PBEsol predicts that Hf3SiN2 (space group P63/mmc, #194) has a modulus of rigidity of 122 GPa and a modulus of elasticity in tension of 308 GPa.